Calculations on trisilylamine adsorbed on amorphous InGaZnO4 with 6.9 OH per nm² (undissociated, 0.86 molecules/nm²) with ωB97M-V//r2SCAN+rVV10 (remark: not checked against measurements; one small patch, and a learned potential made the glass; the surface is metastable, as it has a lower form; at best metastable, as a reacted form is lower in r2SCAN+rVV10) yield an adsorption energy (negative if bound) of -0.90 eV.